## monticellite (calcium magnesium orthosilicate) (space group Pnma), (100) facet
DFT-r2SCAN results
surface energy: 1.17 J/m²

## scheelite-type zirconium germanate
DFT-r2SCAN results
lattice thermal conductivity in its best direction at 300 K by the Boltzmann equation in r2SCAN: 15.13 W/(m K)

## Sb1 Sc2 Se1 (space group Pmmn)
DFT-r2SCAN results
energy of formation: -1.46 eV per atom

## CdInSbTe (space group R3m), (11-20) surface
r2SCAN+rVV10 results
ionization potential: 5.11 eV

## Cl6 Cs2 Li1 Tb1 (space group Fm-3m)
DFT-r2SCAN results
energy of formation: -2.46 eV per atom

## C2 Sc2 Ta1 (space group P3m1)
DFT-r2SCAN results
density: 6.70 g/cm³
cohesive energy: 6.79 eV/atom
states at Fermi level: 0.481 per eV per atom

## Fe2 Ni7 (space group P-31m)
DFT-r2SCAN results
net moment: 1.19 μB per atom

## Cd1 Cl4 Sr1 (space group I41/a)
DFT-HSE06 results
computed band gap: 5.38 eV

## Ca3 Cu4 Si4 (space group Immm), (011) facet
DFT-r2SCAN results
work function: 2.78 eV

## zinc-blende germanium carbide
DFT-r2SCAN results
volume: 11.9 Å³ per atom

## Hg1 Mg2 Te3 (space group Cc)
r2SCAN+rVV10 results
lattice thermal conductivity along a at 300 K by the Boltzmann equation in r2SCAN: 1.20 W/(m K)
lattice thermal conductivity along b at 300 K by the Boltzmann equation in r2SCAN: 1.06 W/(m K)
lattice thermal conductivity along c at 300 K by the Boltzmann equation in r2SCAN: 1.27 W/(m K)
free path beyond which half of the heat is carried at 300 K by the Boltzmann equation in r2SCAN: 73.8 nm
mean lattice thermal conductivity with one isotope of each element at 300 K by the Boltzmann equation in r2SCAN: 1.19 W/(m K)
share of the heat-carrying phonons' scattering that is by four-phonon collisions at 300 K by the Boltzmann equation in r2SCAN: 25.0 %

## As3 Ni4 Rb1 (space group P4/mmm)
r2SCAN+rVV10 results
density: 6.39 g/cm³
energy above competing phases: 33 meV/atom
cohesive energy: 4.06 eV/atom
states at Fermi level: 0.61 per eV per atom

## Ga3 Y1 (space group P63/mmc), (20-21) facet
DFT-r2SCAN results
work function: 4.05 eV

## As4 Be2 Si1 Sn1 (space group I-4), (101) facet
DFT-r2SCAN results
remark: may be polar
surface energy: 1.02 J/m²

## LiNbO3-type zinc metastannate
DFT-HSE06 results
computed least direct gap: 3.20 eV
density: 6.87 g/cm³
energy above competing phases: 42 meV/atom
experiment: band gap 3.4 eV

## Ag1 K1 Te2 Zn1 (space group I-4m2)
DFT-HSE06 results
computed band gap: 1.46 eV